Calculations on cubic Laves phase LaNi2 with r2SCAN meta-GGA yield a bulk modulus B of 110 GPa.
With r2SCAN, intrinsic part, bands filled at 300 K, we obtain for Pd3Se2 (R32) a r2SCAN spin Hall conductivity with spin polarization parallel to the spin current of 116 ħ/e S/cm and a spin Hall conductivity (r2SCAN) of 221 ħ/e S/cm.
With HSE06 hybrid DFT, we obtain for Cu2InS3 (Fdd2) a calculated band-gap energy of 0.00 eV.
With r2SCAN meta-GGA, we obtain for double perovskite Ca3O6W a shear modulus μ of 70 GPa and a Young's modulus of elasticity of 177 GPa.
With HSE06 hybrid DFT, we obtain for Be2SeS (P-4m2) a calculated band-gap energy of 3.40 eV.
With phonons at Γ and the response to a field (r2SCAN+rVV10), we obtain for NaInSe2 (R-3m) (temperature: 300, carriers: electrons, doping: 19) a static permittivity entered in the AMSET transport calculation of 15.3 and an effective polar phonon frequency in energy units of 27 meV.
With r2SCANh, we obtain for dolomite-type BaTi(BO3)2 (R-3) a calculated E_g (direct) of 3.91 eV, a calculated band gap in the presence of spin-orbit coupling of 3.89 eV, a ρ of 4.20 g/cm^3 and an E_hull (compound itself excluded from the hull) of -6 meV/atom.
With r2SCAN meta-GGA, we obtain for the (20-1) facet of Cu10In7 (C2/m) a vacuum work function of 4.33 eV.
Calculations on Er5Pt2Tl4 (Pbam) with r2SCAN meta-GGA yield a volume per atom of 24.0 Å^3/atom.
Calculations on the (100) surface of Sr2Ga2TaSbO10 (P-1) with r2SCAN meta-GGA yield a surface energy γ of 1.23 J/m2.
Calculations on GeO2 (Fdd2) with r2SCAN meta-GGA yield a bulk modulus B of 25 GPa. In the lab, GeO2 (rutile, P42/mnm) shows a bulk modulus of 258.85 GPa (293 K, adiabatic, Hill average of single-crystal constants, ultrasonic pulse).
Calculations on C4OZr5 (R-3m) with r2SCAN meta-GGA yield a bulk modulus B of 219 GPa.
With r2SCAN+rVV10, we obtain for SSi (Cmc21) a largest principal value of the r2SCAN BTE lattice thermal conductivity tensor at room temperature of 21.00 W/(m·K).
With BSE on r2SCAN, we obtain for AlO5SrTa (C2/c) a linear dichroism in O K-edge XAS of 1.52 Mb and an energy of the first O K-edge peak below the conduction band minimum (BSE) of 1.8 eV.
With r2SCAN meta-GGA, we obtain for the (110) surface of Ta2Ru (I4/mmm) a vacuum work function of 4.49 eV.
Calculations on OTeZr (P4/nmm) with Boltzmann equation in r2SCAN+rVV10 yield a relative coherence contribution to the lattice thermal conductivity at room temperature (BTE, r2SCAN) of 1.00 %, a κ_L,max/κ_L,min (r2SCAN+vdW, 300 K) of 6.49, a κ_lat along the lowest-conductivity axis (T = 300 K, BTE, r²SCAN) of 2.09 W/(m·K), a r2SCAN+vdW average phonon linewidth-to-frequency ratio at room temperature of 1.7 % and a r2SCAN BTE lattice thermal conductivity at room temperature, averaged over x, y and z of 9.73 W/(m·K).